Computed values

formula, functional, remark, result
"cobalt-boron-carbon metallic glass (62 at.% Co, 29 at.% B and 9 at.% C)", DFT-r2SCAN, a learned potential made the glass, harmonic vibrational heat capacity per unit mass at 500 K 0.560 J/g·K; harmonic vibrational heat capacity per unit mass at 600 K 0.576 J/g·K
a-Si30.8B11.4O15.6N42.2, r²SCAN+rVV10, a learned potential made the glass, harmonic vibrational heat capacity per unit mass at 100 K 0.179 J/g·K; harmonic vibrational heat capacity per unit mass at 150 K 0.332 J/g·K; harmonic vibrational heat capacity per unit mass at 200 K 0.477 J/g·K; harmonic vibrational heat capacity per unit mass at 250 K 0.607 J/g·K; harmonic vibrational heat capacity per unit mass at room temperature 0.720 J/g·K; harmonic vibrational heat capacity per unit mass at 400 K 0.896 J/g·K
"amorphous germanium-antimony-selenium (19 at.% Ge, 25 at.% Sb and 56 at.% Se)", r²SCAN+rVV10, a learned potential made the glass, harmonic vibrational heat capacity per unit mass at 500 K 0.277 J/g·K; harmonic vibrational heat capacity per unit mass at 600 K 0.279 J/g·K
a-IZO (In:Zn = 79:21), r²SCAN+rVV10, a learned potential made the glass, harmonic vibrational heat capacity per unit mass at 100 K 0.174 J/g·K; harmonic vibrational heat capacity per unit mass at 150 K 0.251 J/g·K; harmonic vibrational heat capacity per unit mass at 200 K 0.309 J/g·K; harmonic vibrational heat capacity per unit mass at 250 K 0.350 J/g·K; harmonic vibrational heat capacity per unit mass at room temperature 0.378 J/g·K; harmonic vibrational heat capacity per unit mass at 400 K 0.413 J/g·K